crystal	space group	theory	remark	energy of mixing ΔE_mix (reference states: RbNa2SbO4 and RbNa2AsO4, both in space group I-42m) [meV atom⁻¹]
Rb3Na6Sb2AsO12	I222	LAK	doubtful: it includes the strain energy of another functional's geometry	3.167